Simulation summary

With r2SCAN+rVV10, we obtain for BiInTa₂O₈(211̄) surface in P2/c a surface energy of 1.02 J m⁻².
With r2SCAN+rVV10, we obtain for the (100) surface of As2Se2S in C2/m a surface energy of 0.19 J m⁻².